Computed values

Q: What does r²SCAN give for an As dopant on a Cr site in L12 CrPt₃ (on 1 of 8 sublattice sites)?
A: The unit-cell parameter a is 3.906 Å, the average of the 12 shortest interatomic distances from the doping site is 2.786 Å and the atomic volume change ΔΩ/Ω_0 is 0.938 %.

Task: estimate the LDA+U result for a neutral O interstitial in CuSO4 [P-42c] (24-atom cell) (remark: doubtful).
Answer: DOS near E_F (about ±0.4 eV) 0.006 states/eV per atom, total spin magnetic moment of the cell 0.000 μ_B and maximum site-projected spin moment 0.678 μ_B

Q: What does HSE06 give for a neutral S vacancy in Cs₂Al₂P₂S [C2/m] (35 atoms per supercell)?
A: The calculated largest energy gap near the Fermi level is 1.504 eV and the calculated E_gap (HOMO-LUMO) is 1.504 eV.

Q: What does r²SCAN give for a neutral Zn vacancy in CaZn₂P₂ [P3̄m1] (supercell size: 30 atoms, reference: pure elements)?
A: The defect formation enthalpy ΔH_f is 2.47 eV.